DFT results

compound & method & remark & energy of a surface-bond-breaking form relative to the ground-state intact form [eV] \\
\hline
Cu 5-atom cluster on dimerized Si(100)-(2×1) carrying a single Cl on every dimer atom & r²SCAN+rVV10 & this method missed its lab check; reactions weren't searched for, so a lower one may exist & -0.78 \\